{"compound": "gas-phase abstraction from IrH(PF3)4 by atomic hydrogen to form Ir(PF3)4 and H2", "method": "ωB97X-D3(BJ)", "Hirshfeld atomic charge of iridium in product 1 [e]": -0.24, "newly formed H–H bond length in the second product [Å]": 0.76, "Mayer BO (new H-H bond, product 2)": 1.00}